Simulation summary

## Cu2ZnSnSe4 (I-42m), -2.4% uniaxial strain along [110]
GGA-PBEsol results
mean transverse strain ε_trans: 0.775 %

## GaAlNP (P3m1, #156), +1.5% uniaxial deformation along [0001]
r²SCAN results
mean transverse strain ε_trans: -0.361 %

## MgZn4Se2Te3 (R3m, #160), -2% uniaxial deformation along [1-100]
HSE results
mean transverse strain ε_trans: 0.577 %

## BaMg3La2 (P4/mmm, #123), -4.5% uniaxial deformation along [110]
r²SCAN results
mean transverse strain ε_trans: 1.048 %